| Formula | System | Functional | Shortest Ir-Ir bond length at the adsorbate/surface interface [angstrom] | d_Ir–N of the adsorbed species [angstrom] | Longest C-N bond length in the adsorbate [angstrom] | d_Ir–C of the adsorbed species [angstrom] | d(C–C) in the adsorbate [angstrom] |
|---|---|---|---|---|---|---|---|
| Ir(Me-amd) adsorbed on Ir(111) | Me-amd: N,N'-dimethylacetamidinate | rev-vdW-DF2 | 2.43 | 2.05 | 1.45 | 2.45 | 1.49 |